With r²SCAN, we obtain for BaTe3O7 in P21/c a density of 5.73 g/cm³, an energy above competing phases of -6 meV/atom and a cohesive energy of 4.17 eV/atom.
Calculations on Sc3Bi2Te in C2/m with r²SCAN+rVV10 yield a density of 7.16 g/cm³, an energy above competing phases of 19 meV/atom, a cohesive energy of 4.37 eV/atom and a states at Fermi level of 0.40 per eV per atom.
With r²SCAN, we obtain for CsCl-type MgPd in Pm-3m a density of 6.91 g/cm³, an energy above competing phases of -78 meV/atom, a cohesive energy of 3.62 eV/atom and a states at Fermi level of 0.399 per eV per atom.
With r²SCAN, we obtain for CaMgZnAs2 in P3m1 a density of 4.23 g/cm³, an energy above competing phases of -2 meV/atom and a cohesive energy of 3.18 eV/atom.
Calculations on O₇Sc₂Si₂ in P2₁/c with r²SCAN+rVV10 yield a density of 3.45 g/cm³, an energy above competing phases of -32 meV/atom and a cohesive energy of 6.94 eV/atom. Measurements on O7Sc2Si2 (C2/m) find a density of 3.39 g/cm³.
With r²SCAN+rVV10, we obtain for Cl₃La₃Zn in Pm3̄m a density of 4.70 g/cm³, an energy above competing phases of -15 meV/atom, a cohesive energy of 4.37 eV/atom and a states at Fermi level of 0.22 per eV per atom.
Calculations on hexagonal AsPd₂ with r²SCAN yield a density of 10.18 g/cm³, an energy above competing phases of 14 meV/atom, a cohesive energy of 4.05 eV/atom and a states at Fermi level of 0.54 per eV per atom. When AsPd2 (P-62m) is measured, the density is 10.33 g/cm³ (β, Fe2P type (C22), directly measured density).
Calculations on As₃NaZn₄ in R3̄m with r²SCAN+rVV10 yield a density of 5.32 g/cm³, an energy above competing phases of -15 meV/atom and a cohesive energy of 2.47 eV/atom.
Calculations on GeSSe in P2₁/c with r²SCAN+rVV10 yield a density of 3.95 g/cm³, an energy above competing phases of 7 meV/atom and a cohesive energy of 3.62 eV/atom. When GeSSe (α) is measured, the density is 4 g/cm³.
With r²SCAN+rVV10, we obtain for BeCu₂SiTe₄ in I4̄2m a density of 5.65 g/cm³, an energy above competing phases of 33 meV/atom and a cohesive energy of 3.54 eV/atom.
With r²SCAN+rVV10, we obtain for Hg₅STe₄ in R3m a density of 7.82 g/cm³, an energy above competing phases of 34 meV/atom, a cohesive energy of 1.82 eV/atom and a states at Fermi level of 0.02 per eV per atom.
With r²SCAN+rVV10, we obtain for SF6 in C2/m a density of 2.95 g/cm³, an energy above competing phases of -654 meV/atom and a cohesive energy of 3.11 eV/atom. Measurements on SF6 (phase not stated) find a density of 2.863 g/cm³ (77.95 K).
With r²SCAN+U, we obtain for rhombohedral Fe₂O₁₂S₃ a density of 3.02 g/cm³ and an energy above competing phases of -156 meV/atom. In experiments on it, the density is 3.097 g/cm³.
Calculations on Pd₃SbSn₂ in Cmcm with r²SCAN+rVV10 yield a density of 9.40 g/cm³, an energy above competing phases of 5 meV/atom, a cohesive energy of 4.34 eV/atom and a states at Fermi level of 0.48 per eV per atom.
Calculations on HfN₅Ti₅ in C2/m with r²SCAN yield a density of 6.84 g/cm³, an energy above competing phases of 37 meV/atom, a cohesive energy of 6.70 eV/atom and a states at Fermi level of 0.50 per eV per atom.
With r²SCAN, we obtain for F₈RaY₂ in C2/m a density of 5.80 g/cm³, an energy above competing phases of -19 meV/atom and a cohesive energy of 5.91 eV/atom.